When chlorine substituting for oxygen in amorphous InGaZnO4 with a low density of 4.75 g/cm³ (O site originally coordinated by three Zn at 1.95, 2.00 and 2.05 Å and one In at 2.06 Å) is calculated with HISS (remark: a learned potential made the glass; not checked against measurements; one site in one model; includes a lasting rearrangement of the glass), the reaction energy Er for occupying the vacant O site from ½Cl2 (charge state going from 0 to +1, electron chemical potential at the CBM, negative if downhill) is -1.94 eV and the reaction energy Er for occupying the vacant O site from ½Cl2 (charge state going from +2 to +1, electron chemical potential at the CBM, negative if downhill) is -2.93 eV.